[PBE0-D3(BJ) on r²SCAN+rVV10 geometries] H-free a-SiO_xC_y with 9 at.% C (cell composition Si₄₂C₁₀O₆₄), one H2 molecule, most favorable site in one cell, center to nearest glass atom 2.92 Å before insertion, shortest contact after insertion 2.63 Å for H–O (remark: not checked against measurements; the glass is a bond-switching model): incorporation energy relative to the isolated gas species (negative if bound) = -0.15 eV
[r2SCAN meta-GGA] Cu (Fm3̄m), Si_Cu–P_Cu defect pair, cell with 108 lattice sites, actual separation 3.70 Å, nominal site separation 3.57 Å, 4 mutual host neighbours: closest P-Cu contact = 2.49 Å, off-centre shift of phosphorus relative to its lattice site = 0.08 Å
[r²SCAN+rVV10 on rescaled rev-vdW-DF2 geometries] nitrogen in-diffusion at Ir(100), nitrogen coverage 1.7 nm⁻², from the most favorable site on the surface to the most favorable one at most 2.15 Å beneath it (remark: the real surface reconstructs, unlike this one): overall classical barrier height (ZPE excluded) = 2.56 eV
[HSE06 ΔSCF on r²SCAN+rVV10 geometries] am-SiO₂ with a surface OH concentration of 4.1 per nm², C atom (in a molecule with no bond to the surface; bonded to 3 H and Si; one of 3 alike) of intact adsorbed SiMe3(OEt), areal coverage of 0.69 per square nanometer (remark: not checked against measurements; one small patch, and a learned potential made the glass; the surface is metastable, as it has a lower form): core-level C 1s binding-energy shift (relative to C bonded to 3 H and Si in gaseous SiMe3(OEt)) = -0.33 eV
[RPBE-D3//r²SCAN+rVV10] HNMe2 adsorbed on fluorinated bixbyite Y2O3(111), with 3.1 bridging F per nm², molecular adsorption, coverage 0.52 nm⁻² (remark: not checked against measurements): adsorption energy E_ads (negative = exothermic) = -1.20 eV
[r²SCAN+rVV10] free-standing (0001)-cut membrane of corundum-structured Al₂O₃ (R3̄c) comprising 8 cationic layers, indexed to lattice parameters 4.8, 4.8 and 13.0 Å, both faces N-substituted, each with 1 × (2 N for 3 O) per 20 Å² cell (remark: not checked against measurements; it may have no barrier to the lower form; only metastable; the k-mesh can miss a band edge): ionization energy of the surface with the higher vacuum level = 6.83 eV, IP (surface with the lower vacuum level) = 5.61 eV, electron affinity Eea of the termination with the higher vacuum energy = 4.09 eV, electron affinity χ at the face with the lower vacuum level = 2.88 eV, calculated VBM–CBM gap (counting any surface states) = 2.73 eV
[r²SCAN with semicore states] amorphous InGaZnO4 of low density (5.53 g/cm³), O atom (bonded to 2 Ga and 1 Zn at 1.86 to 1.94 Å), defect-free, quenched sample 5 (remark: such values missed their lab check; a learned potential made the glass): ¹⁷O quadrupole coupling constant (C_Q) = 5.75 MHz
[LAK] Mg2Hg (Pnma), r2SCAN structure, axes b < a < c: ρ₀λ product along a (constant mean free path approximation) = 12.7 ×10⁻¹⁶ Ω m², (ρ₀λ)_b, constant mean free path = 12.8 ×10⁻¹⁶ Ω m², c-axis ρ₀λ figure of merit in the constant-mean-free-path approximation = 12.2 ×10⁻¹⁶ Ω m², ρλ (constant λ, from direction-averaged σ) = 12.6 ×10⁻¹⁶ Ω m²
[PBE0-D3(BJ)] gaseous SnCl3(OH): permanent electric dipole moment = 1.30 D, ε_HOMO = -9.65 eV, calculated HOMO-LUMO energy gap = 6.81 eV, vibrational zero-point energy = 43.5 kJ/mol, standard absolute molar entropy, 298 K = 394 J/(mol K), harmonic wavenumber of the strongest infrared band = 402 cm-1
[r2SCAN meta-GGA] Ni adatom on Ni/Si-terminated fluorite NiSi2(331), most stable bulk-truncated termination (remark: this method missed its lab check on pure metals' adatoms; a lower path may exist; this ideal face wouldn't be stable in equilibrium): migration energy along [1̄10] = 1.64 eV, ΔE_mig (∥ [1̄10], relative to lowest metastable state on path) = 1.47 eV, migration energy perpendicular to [1̄10] = 2.45 eV
[scalar-relativistic Hartree-Fock] an isolated pair of neutral Rh and La atoms, lowest electronic state found, relative to the separate atoms (remark: not checked against measurements): interaction energy at a separation of 1.4 Å = 36.62 eV, interaction energy at a separation of 1.5 Å = 21.51 eV, interaction energy at a separation of 1.6 Å = 12.08 eV, interaction energy at a separation of 1.8 Å = 2.935 eV, interaction energy at a separation of 2 Å = 0.225 eV
[r2SCAN meta-GGA] non-crystalline In₂O₃, 12 non-hydroxyl O atoms (those within 4 Å of the defect) at interstitial H (charge +1; as a hydroxyl; nearest metals In at 2.6 Å, In at 2.6 Å, In at 2.7 Å, In at 3.1 Å and In at 3.3 Å) (remark: not checked against measurements; a learned potential made the glass; without the cell's charged background, about 0.2 eV higher per unit of positive charge): average initial-state O 1s BE shift vs. the same atoms in the defect-free cell = -0.02 eV
[transition-state theory on rev-vdW-DF2//r²SCAN+rVV10] clean Ge(001)-(2×1) surface, reaction BH3(g) → BH2* + H* (dissociative adsorption) at the two atoms of one dimer (bare Ge and bare Ge), 2.56 nm² simulation cell (remark: r2SCAN+rVV10 missed its lab check on barriers): log10 of the rate coefficient in s⁻¹ for crossing the barrier out of the adsorbed state at 300 °C = 11.7, log10 of the rate coefficient in s⁻¹ for crossing the barrier out of the adsorbed state at 400 °C = 11.9, log10 of the rate coefficient in s⁻¹ for crossing the barrier out of the adsorbed state at 500 °C = 12.1
[harmonic transition-state theory on optB88-vdW//rev-vdW-DF2] reaction Ti(CH3)(Cp)* → Ti(Cp)* + CH3* on N/Ti-terminated TiN(100) (remark: the same calculation in rev-vdW-DF2 missed its lab check on barriers; the saddle has no imaginary mode on a rigid slab): log10 of the rate constant of the forward reaction in s⁻¹ at 200 °C = 0.5, log10 of the rate constant of the forward reaction in s⁻¹ at 300 °C = 2.7, log10 of the rate constant of the forward reaction in s⁻¹ at 400 °C = 4.3, log10 of the reverse rate constant in s⁻¹ at 300 °C, per site at unit coverages = 11.4
[scalar-relativistic r²SCAN] an isolated pair of neutral Mg and Te atoms, lowest electronic state found, relative to the separate atoms (remark: not checked against measurements): interaction energy at a separation of 0.2 Å = 11004.8 eV, interaction energy at a separation of 0.25 Å = 6786.6 eV, interaction energy at a separation of 0.3 Å = 4515.2 eV, interaction energy at a separation of 0.35 Å = 3149.5 eV, interaction energy at a separation of 0.45 Å = 1612.0 eV, interaction energy at a separation of 0.5 Å = 1192.2 eV
[B2GP-PLYP-D3(BJ)//ωB97X-D3(BJ)] gaseous IrCl2(NH2), name: amidodichloroiridium (remark: not checked against measurements): vertical ionisation energy (VIE) = 8.62 eV, adiabatic ionization potential = 8.56 eV, electron affinity at the fixed neutral geometry = 1.51 eV, EA_ad = 2.22 eV, VDE of the anion = 2.76 eV
[B2GP-PLYP-D3(BJ)//ωB97X-D3(BJ)] reaction CHF₂OCH₃(g) + e⁻ → CH₃OCF₂⁺(g) + H(g) + 2e⁻, parent molecule: difluoromethyl methyl ether (remark: this method's mean absolute error is over its lab check's limit): reaction threshold energy from thermochemistry at 0 K = 11.51 eV
[transition-state theory on ωB97M-V//r²SCAN+rVV10] SnF4(001), ligand transfer F* + SiHCl(CH3)2 → Cl* + SiHF(CH3)2, which hands Cl to a top Sn atom (originally bonded to 6 F), 1.65 nm² cell (remark: r2SCAN+rVV10 missed its lab check on barriers; a higher saddle may lie on the way): log10 of the pseudo-first-order rate constant in s⁻¹ per free site, from the gas at 1 Torr and 150 °C = -4.0, log10 of the pseudo-first-order rate constant in s⁻¹ per free site, from the gas at 1 Torr and 250 °C = -3.3, log10 of the pseudo-first-order rate constant in s⁻¹ per free site, from the gas at 1 Torr and 350 °C = -2.8, log10 of the unimolecular rate constant in s⁻¹ at 150 °C, adsorbed state to transition state = 4.9, log10 of the unimolecular rate constant in s⁻¹ at 250 °C, adsorbed state to transition state = 6.4, log10 of the unimolecular rate constant in s⁻¹ at 350 °C, adsorbed state to transition state = 7.4
[r²SCAN+rVV10//rev-vdW-DF2] elementary step AlH₃(N(CH₃)₃)* → AlH₂(N(CH₃)₃)* + H* over the Co(0001) slab (remark: the same calculation in rev-vdW-DF2 missed its lab check; it probably has a faster way to split): Ea from the adsorbed reactant = 0.07 eV, transition-state energy relative to the gas-phase reactant = -2.98 eV
[r2SCAN meta-GGA] (100) surface of body-centered cubic tungsten with 8.1 fluorine atoms per square nanometer randomly deposited and then annealed, averaged over 2 configurations, surface cell area 161 Å² (remark: not checked against measurements; the bare face reconstructs in this cell): share of surface-reflected electrons that conserve k∥ = 0.70, electron interband reflection coefficient = 0.34
[PBE0-D3(BJ)//ωB97X-D3(BJ)] gas-phase ion-pair formation e⁻ + CoCl2(NCMe) → CoCl2⁻ + MeCN⁺ + e⁻, NCMe: acetonitrile (remark: not checked against measurements): reaction threshold energy from thermochemistry at 0 K = 10.27 eV
[DFT-LDA] vacancy-compensated La-doped Hf₀.₅Zr₀.₅O₂ in the antipolar Pbca structure, 6.25% La on cation sites, 1.56% V_O on O sites, Hf₁₅Zr₁₅La₂O₆₃ SQS supercell, one configuration, matched to the polar phase's (001) plane at -2% biaxial strain, own lowest-energy orientation (remark: not checked against measurements): energy above the polar Pca2_1 film = -38.1 meV per formula unit
[rev-vdW-DF2 on r²SCAN+rVV10 geometries] a-SiC:H (42 at.% H, Si₄₀C₄₄H₆₀), reaction Si-CH3 + HF → Si-F + CH4 of one molecule with one Si-CH3 bond, at one representative 1.88 Å Si–C bond, attacked Si coordinated by 1 H and 3 C, leaving C by 3 H and 1 Si at 109°, 111° and 115° to that bond (remark: barely checked against measurements; the glass is a bond-switching model; probably about 0.2 eV too low, to judge by coupled cluster on molecules): saddle-point energy (isolated molecule + pristine glass taken as zero) = 1.46 eV, activation energy relative to the molecule's lowest-energy state next to the bond = 1.18 eV
[r²SCAN-D4//ωB97X-D3(BJ)] the gas-phase dissociative ionization e⁻ + SeH(SH) → Se(SH) + H⁺ + 2 e⁻ (remark: not checked against measurements): reaction threshold energy from thermochemistry at 0 K = 16.34 eV
[DFT (PBEsol)] oxygen-deficient Y-doped rutile TiO₂ (2 Ti-site Y and 1 O vacancy in 16 f.u.), lowest-energy configuration found, relaxed to zero stress, space group P1, parent rutile axes with a ≤ b (remark: the same calculation in PBEsol on the r2SCAN+rVV10 structure missed its lab check; the rutile cell is partly reconstructed; the rutile cell can't hold a distortion that may lower it): a-axis high-frequency permittivity ε∞ = 6.18, high-frequency relative permittivity ε∞ in the b direction = 6.11, high-frequency dielectric constant along c = 7.05
[RPBE//rev-vdW-DF2] cleavage of the bond between Al and the N(CH₃)₂ ligand in Al(N(CH₃)₂)I* yielding AlI* and N(CH₃)₂* on Al-terminated γ-TiAl(110) (remark: this method puts whole depositions too far uphill): ΔEr (each adsorbed species calculated separately) = 0.41 eV
[optB88-vdW//rev-vdW-DF2] reaction SiH3SiH2SiH2* → SiH2SiH2* + SiH3* on Si/Ti-terminated C54-TiSi2(131) (axes a < b < c) (remark: the same calculation in rev-vdW-DF2 missed its lab check; a bond is so stretched that an adsorbate may be little more than its pieces; the path may not begin at the reactant's pose): Ea from the adsorbed reactant = 0.49 eV
[rev-vdW-DF2] an adlayer of atomic H on Si-terminated tetragonal MoSi2(112), 1.24 nm² cell (remark: the surface itself rearranges; at best metastable in rev-vdW-DF2; may be far too high, as forms that rebuild the surface were set aside): electron work function at a surface coverage of 23.4 nm⁻² = 4.32 eV, adsorbate Bader charge, averaged over the adlayer, at 23.4 adsorbates/nm² = -0.55 e
[HSE06 hybrid DFT] WO₃ (P2₁/c), substitutional Zr on the W site (Zr_W) (remark: less sure for a partly filled d or f shell; the host's gap is unsure): double donor level (2+/+) above Ev = 0.83 eV, double donor level (2+/+) below Ec = 2.29 eV
[optB88-vdW//rev-vdW-DF2] CH₃CH(CH₂)NC(CH₃)NCH(CH₃)CH₃_ads → CH₃CH(CH₃)NC(CH₃)NC(CH₂)CH₃_ads + H_ads on aluminum-terminated theta-phase CuAl₂(001) (remark: not checked against measurements): ΔEr (each adsorbed species calculated separately) = 0.29 eV
[scalar-relativistic r²SCAN] isolated Zn⁰–Ir⁰ atom pair, for the lowest-energy unrestricted determinant found: expectation value of the total spin-squared operator S² at r = 1.4 Å = 0.75, expectation value of the total spin-squared operator S² at r = 1.5 Å = 0.76, expectation value of the total spin-squared operator S² at r = 1.6 Å = 0.76, expectation value of the total spin-squared operator S² at r = 1.8 Å = 0.85, expectation value of the total spin-squared operator S² at r = 2 Å = 3.78, expectation value of the total spin-squared operator S² at r = 2.2 Å = 3.78
[r²SCAN + a Boltzmann size-effect model] D022 Al3Hf (I4/mmm), (001) top surface, current in that plane and perpendicular to [100], single crystal with fully diffuse surfaces, D022 structure (remark: not checked against measurements; its bulk resistivity comes from a calculation that missed its lab check): resistivity of a 5 nm wide square wire at 295 K = 44.3 μΩ·cm, resistivity of a 10 nm wide square wire at 295 K = 26.8 μΩ·cm, resistivity of a 20 nm wide square wire at 295 K = 17.7 μΩ·cm